Crystal	Symmetry	Theory	Calculated Eg (direct) [eV]
monoclinic F3 P4 Rb3	P2/m	HSE06	2.00
monoclinic F1 O2 Rb1 Se1	Cc	r2SCAN	3.44